| formula | symmetry | case | functional | relative energy vs. the R3m polymorph [meV per atom] |
|---|---|---|---|---|
| 2H-SiC | P63mc | started as wurtzite | DFT (PBE) | 3.28 |